Computed values

formula & space group & method & result \\
\hline
Ta3RhPt2 & P4/mmm & DFT-PBEsol & average volume per atom 15.7 A^3/atom \\
cubic VRuAs & F$\bar{4}$3m, cubic & DFT-PBEsol & longitudinal sound velocity v$_l$ (polycrystalline) 5.891 km/s; aggregate shear-wave velocity V$_S$ 2.686 km/s; Θ$_D$ (elastic) 360.6 K \\